DFT results

Compound  System  Functional  Remark  Result
CCCHCHCC(a) → CCCHCCC(a) + H(a) on the Mo(321) facet  -  harmonic transition-state theory on rev-vdW-DF2  this method missed its lab check on barriers  log10(kf/s⁻¹) at 200 °C 3.7; log10(kf/s⁻¹) at 300 °C 5.3; log10(kf/s⁻¹) at 400 °C 6.5; common logarithm of the rate constant of the back reaction in s⁻¹ per site, at 300 °C and unit coverages 5.0
decomposition CH3CH2CH2* → CH3CHCH2* + H* over Ni-terminated δ-Ni2Si(100), indexed with b < a < c  -  harmonic transition-state theory on RPBE//rev-vdW-DF2  -  log10(kf/s⁻¹) at 200 °C 11.6; log10(kf/s⁻¹) at 300 °C 11.9; log10(kf/s⁻¹) at 400 °C 12.1; common logarithm of the rate constant of the back reaction in s⁻¹ per site, at 300 °C and unit coverages 8.9
the reaction CH2CHCHCH2O* → CH2CHCHCH2* + O* on Rh(111)  -  harmonic transition-state theory on r2SCAN+rVV10//rev-vdW-DF2  the same calculation in rev-vdW-DF2 missed its lab check on barriers; the slab's lower magnetic state isn't used  log10(kf/s⁻¹) at 200 °C 5.5; log10(kf/s⁻¹) at 300 °C 6.9; log10(kf/s⁻¹) at 400 °C 7.9; common logarithm of the rate constant of the back reaction in s⁻¹ per site, at 300 °C and unit coverages 0.5
cyclo[CCH(O)CHCHCH]* → cyclo[CCCH(O)CHCH]* + H* on Ru(10-15)  -  harmonic transition-state theory on r2SCAN+rVV10//rev-vdW-DF2  the same calculation in rev-vdW-DF2 missed its lab check on barriers  log10(kf/s⁻¹) at 200 °C 9.0; log10(kf/s⁻¹) at 300 °C 9.8; log10(kf/s⁻¹) at 400 °C 10.4; common logarithm of the rate constant of the back reaction in s⁻¹ per site, at 300 °C and unit coverages 6.5
*CH3NH2 → *CH3 + *NH2 on β-Mo2N(001) (Mo/N-terminated)  -  harmonic transition-state theory on r2SCAN+rVV10//rev-vdW-DF2  the same calculation in rev-vdW-DF2 missed its lab check on barriers  log10(kf/s⁻¹) at 200 °C -9.0; log10(kf/s⁻¹) at 300 °C -5.1; log10(kf/s⁻¹) at 400 °C -2.3; common logarithm of the rate constant of the back reaction in s⁻¹ per site, at 300 °C and unit coverages -10.9; log10 of the probability of reaction per surface impingement from the gas at 300 °C -8.8
H loss from SiH3Cl* to give SiH2Cl* and H* on the Si-terminated (111) facet of CoSi2 already carrying 16.1 Si adatoms per nm²  slab area 1.12 × 10⁻¹⁴ cm² per cell  harmonic transition-state theory on RPBE//rev-vdW-DF2  DFT didn't follow the whole path; the reactant is unbound in this method, so this means little  log10(kf/s⁻¹) at 200 °C 5.1; log10(kf/s⁻¹) at 300 °C 6.2; log10(kf/s⁻¹) at 400 °C 7.0
COH(ads) → OH(ads) + C(ads) on Ir(211)  -  harmonic transition-state theory on r2SCAN+rVV10//rev-vdW-DF2  the same calculation in rev-vdW-DF2 missed its lab check on barriers  log10(kf/s⁻¹) at 200 °C -0.8; log10(kf/s⁻¹) at 300 °C 1.6; log10(kf/s⁻¹) at 400 °C 3.2; common logarithm of the rate constant of the back reaction in s⁻¹ per site, at 300 °C and unit coverages -0.4
surface reaction Ti(CH3)Cl2* + AlH3Cl* → TiH(CH3)Cl2* + AlH2Cl* on the Al-terminated γ-TiAl(110) surface  -  harmonic transition-state theory on r2SCAN+rVV10//rev-vdW-DF2  the same calculation in rev-vdW-DF2 missed its lab check on barriers; the energy of spin polarization is rev-vdW-DF2's; a bond is so stretched that an adsorbate may be little more than its pieces; no saddle, as the path falls straight to the products; the slab's lower magnetic state isn't used  log10 of the forward rate coefficient in s⁻¹ per surface site at 200 °C, for unit coverages of the reactants 13.0; log10 of the forward rate coefficient in s⁻¹ per surface site at 300 °C, for unit coverages of the reactants 13.1; log10 of the forward rate coefficient in s⁻¹ per surface site at 400 °C, for unit coverages of the reactants 13.1
scission of surface-bound CH3C(CH2)O into surface-bound CH3CO and CH2 on Cu(111)  -  harmonic transition-state theory on RPBE//rev-vdW-DF2  -  log10(kf/s⁻¹) at 200 °C -3.3; log10(kf/s⁻¹) at 300 °C -0.4; log10(kf/s⁻¹) at 400 °C 1.6; common logarithm of the rate constant of the back reaction in s⁻¹ per site, at 300 °C and unit coverages 9.7
the reaction TaF* + H* → Ta* + HF* on Al-terminated Al3Ta(110)  -  harmonic transition-state theory on r2SCAN+rVV10//rev-vdW-DF2  the same calculation in rev-vdW-DF2 missed its lab check on barriers; the saddle is only one stage's, and another may be higher; DFT didn't follow the whole path  log10 of the forward rate coefficient in s⁻¹ per surface site at 200 °C, for unit coverages of the reactants -11.4; log10 of the forward rate coefficient in s⁻¹ per surface site at 300 °C, for unit coverages of the reactants -6.9; log10 of the forward rate coefficient in s⁻¹ per surface site at 400 °C, for unit coverages of the reactants -3.8; common logarithm of the rate constant of the back reaction in s⁻¹ per site, at 300 °C and unit coverages 12.2
CH3N(a) → CH2N(a) + H(a) on the W(110) facet  -  harmonic transition-state theory on rev-vdW-DF2  this method missed its lab check on barriers  log10(kf/s⁻¹) at 200 °C 8.0; log10(kf/s⁻¹) at 300 °C 8.8; log10(kf/s⁻¹) at 400 °C 9.3; common logarithm of the rate constant of the back reaction in s⁻¹ per site, at 300 °C and unit coverages 6.8
CH3C(CH)NCCHN(ads) → CH3C(C)NCCHN(ads) + H(ads) on CoAl(110) with mixed Al/Co termination  -  harmonic transition-state theory on optB88-vdW//rev-vdW-DF2  the same calculation in rev-vdW-DF2 missed its lab check on barriers  log10(kf/s⁻¹) at 200 °C 11.4; log10(kf/s⁻¹) at 300 °C 11.9; log10(kf/s⁻¹) at 400 °C 12.3; common logarithm of the rate constant of the back reaction in s⁻¹ per site, at 300 °C and unit coverages 7.4
C2H4(ads) → CH2CH(ads) + H(ads) on NiAl(110) with mixed Al/Ni termination  -  harmonic transition-state theory on rev-vdW-DF2  this method missed its lab check on barriers  log10(kf/s⁻¹) at 200 °C 4.4; log10(kf/s⁻¹) at 300 °C 5.8; log10(kf/s⁻¹) at 400 °C 6.7; common logarithm of the rate constant of the back reaction in s⁻¹ per site, at 300 °C and unit coverages 7.0; log10 of the probability of reaction per surface impingement from the gas at 300 °C -6.4
reaction cyclo[CH(SiCl)CHCHCHCH]* → cyclo[CH(Si)CHCHCHCH]* + Cl* on Si-terminated C49-TiSi2(021) (axes a < c < b)  -  harmonic transition-state theory on r2SCAN+rVV10//rev-vdW-DF2  the same calculation in rev-vdW-DF2 missed its lab check on barriers  log10(kf/s⁻¹) at 200 °C 5.0; log10(kf/s⁻¹) at 300 °C 6.3; log10(kf/s⁻¹) at 400 °C 7.2; common logarithm of the rate constant of the back reaction in s⁻¹ per site, at 300 °C and unit coverages 2.6
dissociation of adsorbed WO2F into WO2* and F* on Si-terminated t-WSi2(112) (tetragonal)  -  harmonic transition-state theory on RPBE//rev-vdW-DF2  -  log10(kf/s⁻¹) at 200 °C 5.3; log10(kf/s⁻¹) at 300 °C 6.5; log10(kf/s⁻¹) at 400 °C 7.4
splitting of chemisorbed SiClF2 into adsorbed SiF2 and a chlorine adatom on Si-terminated Mo3Si(110)  -  harmonic transition-state theory on r2SCAN+rVV10//rev-vdW-DF2  the same calculation in rev-vdW-DF2 missed its lab check on barriers  log10(kf/s⁻¹) at 200 °C 8.0; log10(kf/s⁻¹) at 300 °C 8.9; log10(kf/s⁻¹) at 400 °C 9.6; common logarithm of the rate constant of the back reaction in s⁻¹ per site, at 300 °C and unit coverages 11.6